Computed values

Task: estimate the HSE06@PBE result for a (11-20) thin film of ordered Mg0.5Zn0.5Se (~8 Å thick, outermost Se replaced by O).
Answer: VBM depth below vacuum 6.37 eV

Q: What does DFT (LDA) give for In4AlSb2As3 [C2, No. 5] (remark: doubtful: it includes the strain energy of another functional's geometry)?
A: The mixing energy relative to In4AlSb5 and In4AlAs5 in the I-4 structure is 12.98 meV atom⁻¹.